DFT results

| compound | symmetry | case | theory | surface energy [J/m^2] |
|---|---|---|---|---|
| orthorhombic Sb2Se3(1 0 1) surface | Pnma, no. 62 | top layer Se, then Se | r2SCAN+rVV10 | 0.21 |
| Ni4P4Ta5(1 0 0) surface | I4/m, no. 87 | top layer P, then Ta | r²SCAN | 2.49 |
| Al4CeNi(1 0 0) surface | Cmcm, no. 63 | top layer Al4CeNi, then Al4CeNi | r²SCAN | 1.44 |
| Ba2HoRuO6 | Fm-3m | (111) surface, ending in half a plane of Ho over BaO3 | r²SCAN | 1.60 |
| Pt3Sc4Zn(11-20) surface | R-3m, no. 166 | top layer Pt3Sc4Zn, then Pt3Sc4Zn | r²SCAN | 1.28 |
| antiperovskite CdNNi3(1 1 0) surface | - | top layer half a layer of Ni, then NiCdN | r²SCAN | 1.79 |
| Bi5Sc6Te(1 0 -1) surface | C2/m, no. 12 | top layer Bi5Sc6Te, then Bi5Sc6Te | r2SCAN+rVV10 | 0.63 |
| beta-CuPd(1 1 1) surface | - | top layer half a layer of Pd, then Cu | r²SCAN | 1.90 |